First-principles data

compound, case, theory, remark, result
amorphous SiO2 with 4.1 OH/nm², "reaction O-H* + Ru(EtCp)2 → O-Ru(EtCp)* + EtCpH (Ru(EtCp)2 = bis(ethylcyclopentadienyl)ruthenium) at a full inhibitor layer of (dimethylamino)dimethyl(3,3,3-trifluoropropyl)silane (bound by SiMe2(C2H4CF3)(NMe2) + H* → SiC5H10F3* + C2H7N; 2.1 per nm²), 1.45 nm² supercell, gas pressure 10 Pa", transition-state theory on rev-vdW-DF2//r²SCAN+rVV10, not checked against measurements; an unconfirmed saddle; one patch of a glass that a learned potential made; the separated products may be too high; the slab has a lower form; with estimated vibrations, "log10 of the net rate per site in s⁻¹, ignoring competing reactions (150 °C) -30.3; log10 of the net rate per site in s⁻¹, ignoring competing reactions (250 °C) -25.2; log10 of the net rate per site in s⁻¹, ignoring competing reactions (350 °C) -21.6"
amorphous Al2O3 with 7.2 × 10¹⁴ F atoms/cm², "reaction Hf(NMe2)4 → Hf(NMe2)3* + NMe2* (Hf(NMe2)4 = tetrakis(dimethylamido)hafnium) at a full inhibitor layer of aniline (bound by aniline → aniline*; 0.9 per nm²), cell footprint 1.11 nm²", r²SCAN+rVV10, not checked against measurements; in the adsorbed product the ligand only bridges to the surface; one patch of a glass that a learned potential made; the slab has a lower form, reaction energy (from the separated reactants to the adsorbed products) -1.94 eV
pristine W(110), "MoCl5 adsorbed on a full inhibitor layer of pinacolborane (bound by HBpin → BC6H12O2* + ½ H2; 2.7 per nm²), 1.48 nm² supercell, gas pressure 10 Pa", transition-state theory on rev-vdW-DF2//r²SCAN+rVV10, "not checked against measurements; each molecule is taken to wait as the bound ion; it binds more strongly between the inhibitors; the adsorbed precursor is ionized, so this holds only at about one per cell; with estimated vibrations", "log10 of the equilibrium fractional coverage by the intact molecule, ignoring reactions (400 °C) -0.5"
"bare cubic TaN(100), distorted", "Mo(C6H6)2 adsorbed, 1.54 nm² cell, gas at 10 Pa", transition-state theory on optB88-vdW//r²SCAN+rVV10, "not checked against measurements; a lower, reacted state exists; a structure isn't fully relaxed; its electronic state is in doubt; the ideal slab's distortion is peculiar to this cell", "log10 of the equilibrium fractional coverage by the intact molecule, ignoring reactions (250 °C) -3.5"
pristine Co(0001), "reaction Ru(EtCp)(dmpd) → Ru(EtCp)* + dmpd* (Ru(EtCp)(dmpd) = (2,4-dimethylpentadienyl)(ethylcyclopentadienyl)ruthenium), cell footprint 0.84 nm²", optB88-vdW//r²SCAN+rVV10, not checked against measurements, reaction energy (from the separated reactants to the adsorbed products) -2.06 eV
(0001)-oriented wurtzite ZnO with a hydroxyl-terminated surface carrying 5.6 bridged OH groups/nm², "reaction Ru(dmbd)(CO)3 → Ru(dmbd)(CO)2* + CO (Ru(dmbd)(CO)3 = tricarbonyl(2,3-dimethylbutadiene)ruthenium), 1.08 nm² supercell, gas pressure 10 Pa", transition-state theory on r²SCAN+rVV10, "this method missed its lab check on sticking probabilities; a lower, reacted state exists; the polar slab has an unscreened field", Arrhenius activation energy of the reaction from the adsorbed state (250 °C) 1.31 eV; log10 of the prefactor of the reaction from the adsorbed state in s⁻¹ (250 °C) 12.2; log10 of the rate constant of the reaction from the adsorbed state in s⁻¹ (250 °C) -0.4; log10 of the reverse rate constant in s⁻¹ (250 °C) 8.3; log10 of the reaction probability per collision (250 °C) -11.2
bare TiN(100) surface, "Mo(CO)6 adsorbed on a full inhibitor layer of CF3COOH (bound by CF3COOH → C2O2F3* + ½ H2; 5.6 per nm²), cell footprint 1.78 nm²", optB88-vdW//r²SCAN+rVV10, not checked against measurements, molecular adsorption energy (negative if bound) -0.45 eV
amorphous HfO2 with 6.7 OH/nm², "reaction HfCl4 → HfCl3* + Cl* at a full inhibitor layer of benzoic acid (bound by PhCOOH + OH* → C7H5O2* + H2O; 5.0 per nm²), cell footprint 1.19 nm²", r²SCAN+rVV10, not checked against measurements; a higher saddle may lie on the way; one patch of a glass that a learned potential made, "transition-state energy (relative to the separated reactants) 2.01 eV; activation barrier (from the adsorbed state) 2.45 eV; shift of the transition-state energy by the inhibitor (inhibited less uninhibited surface, each at its best site) 4.29 eV"
pristine Ru(0001), "reaction Ni(dmap)2 → C10H23N2NiO2* + H* (by C-H scission; Ni(dmap)2 = bis(1-dimethylamino-2-propoxo)nickel), 1.57 nm² supercell, gas pressure 10 Pa", transition-state theory on optB88-vdW//r²SCAN+rVV10, r2SCAN+rVV10 missed its lab check on sticking probabilities; its electronic state is in doubt; the adsorbed molecule has a nearly broken bond; with estimated vibrations, "log10 of the net rate per site in s⁻¹, ignoring competing reactions (150 °C) 4.2; log10 of the net rate per site in s⁻¹, ignoring competing reactions (250 °C) 4.2; log10 of the net rate per site in s⁻¹, ignoring competing reactions (350 °C) 4.1; log10 of the net rate per site in s⁻¹, ignoring competing reactions (450 °C) 4.1"
Ru(0001) surface covered by disordered RuO2 with 3.8 OH/nm² (Ru native-oxide model), "reaction O-H* + Hf(NMe2)4 → O-Hf(NMe2)3* + HNMe2 (Hf(NMe2)4 = tetrakis(dimethylamido)hafnium) at a full inhibitor layer of acetylacetone (enol) (bound by Hacac + OH* → C5H7O2* + H2O; 2.5 per nm²), less one molecule per cell,, 1.57 nm² supercell, gas pressure 10 Pa", transition-state theory on rev-vdW-DF2//r²SCAN+rVV10, not checked against measurements; an unconfirmed saddle; its electronic state is in doubt; one patch of a glass that a learned potential made; other bonds change too; with estimated vibrations, Arrhenius activation energy of the reaction from the adsorbed state (250 °C) 0.23 eV; log10 of the rate constant of the reaction from the adsorbed state in s⁻¹ (250 °C) 7.8; log10 of the reverse rate constant in s⁻¹ (250 °C) 1.6; log10 of the reaction probability per collision (250 °C) -0.2
pristine Cu(111), "reaction CoCp(CO)2 → Co(C5H5)(CO)* + CO* (CoCp(CO)2 = dicarbonyl(cyclopentadienyl)cobalt) at a full inhibitor layer of acetylacetone (enol) (bound by Hacac → C5H7O2* + ½ H2; 2.7 per nm²), less one molecule per cell,, 1.48 nm² supercell, gas pressure 10 Pa", transition-state theory on optB88-vdW//r²SCAN+rVV10, "not checked against measurements; an unconfirmed saddle; the inhibitors move aside, over an unknown barrier; the product can fall back, so it assumes a further step that takes 1 s; with estimated vibrations", "log10 of the net rate per site in s⁻¹, ignoring competing reactions (150 °C) -1.2; log10 of the net rate per site in s⁻¹, ignoring competing reactions (250 °C) -3.5; log10 of the net rate per site in s⁻¹, ignoring competing reactions (350 °C) -5.0"
"hydroxylated hexagonal La2O3(0001), with 10.0 OH per nm²", "reaction Ru(tmm)(CO)3 → Ru(tmm)(CO)2* + CO (Ru(tmm)(CO)3 = tricarbonyl(trimethylenemethane)ruthenium) at a full inhibitor layer of aniline (bound by aniline + OH* → C6H6N* + H2O; 3.3 per nm²), 1.20 nm² cell, gas at 10 Pa", transition-state theory on r²SCAN+rVV10, "not checked against measurements; from a constrained structure, not a true saddle; the final products' energy is unknown; the slab has a lower form; the surface has many forms, and lower ones may exist; with estimated vibrations", "log10 of the net rate per site in s⁻¹, ignoring competing reactions (150 °C) -39.3; log10 of the net rate per site in s⁻¹, ignoring competing reactions (250 °C) -32.0; log10 of the net rate per site in s⁻¹, ignoring competing reactions (350 °C) -27.1"
"Si(100)-(2×1), with one H on each dimer atom, carrying the product of Ru(PhEt)(Et-chd) → Ru(PhEt)* + Et-chd", "reaction RuH(PhEt)* + H2 → RuH(H2)* + PhEt, cell footprint 1.18 nm²", rev-vdW-DF2//r²SCAN+rVV10, not checked against measurements; the precursor's own reaction is doubtful, reaction energy (from the separated reactants to the separated products) 1.76 eV
bare NiAl(110), "reaction HfCl4 → HfCl3* + Cl* at a full inhibitor layer of butanethiol (bound by BuSH → C4H9S* + ½ H2; 6.5 per nm²), less one molecule per cell,, 0.92 nm² cell, gas at 10 Pa", transition-state theory on rev-vdW-DF2//r²SCAN+rVV10, "not checked against measurements; the product can fall back, so it assumes a further step that takes 1 s; the reference layer relaxed to a lower form; with estimated vibrations", "log10 of the net rate per site in s⁻¹, ignoring competing reactions (150 °C) -16.2; log10 of the net rate per site in s⁻¹, ignoring competing reactions (250 °C) -13.8; log10 of the net rate per site in s⁻¹, ignoring competing reactions (350 °C) -13.4"
"hydroxylated monoclinic ZrO2(-111), with 4.5 bridging OH per nm², carrying the product of O-H* + MoCp2H2 → O-MoH2(C5H5)* + CpH", "H2 adsorbed, cell footprint 1.33 nm²", rev-vdW-DF2//r²SCAN+rVV10, not checked against measurements, molecular adsorption energy (negative if bound) -0.12 eV
pristine Pt(111), "tricarbonyl(trimethylenemethane)ruthenium adsorbed on a full inhibitor layer of butanal (bound by butanal → C4H7O* + ½ H2; 5.4 per nm²), cell footprint 1.67 nm²", optB88-vdW//r²SCAN+rVV10, not checked against measurements; the reference layer relaxed to a lower form, molecular adsorption energy (negative if bound) -0.53 eV